* Sr2Te2S5 [P-1, No. 2]: HSE calculated minimum direct band gap 1.40 eV, bandgap calculated with spin–orbit coupling (SOC) 1.11 eV, calculated smallest direct gap including spin–orbit coupling (SOC) 1.40 eV
* Li2BaAl2Ge2 [R-3m, No. 166]: r²SCAN Re(ε) at 633 nm 24, imaginary part of the dielectric constant at a wavelength of 633 nm 24
* C5H6N2O4 [P-1, No. 2]: r2SCAN+rVV10 calculated minimum direct band gap 3.58 eV
* Fe5Sn [Cmmm, No. 65]: r²SCAN ΔHf 0.05 eV atom⁻¹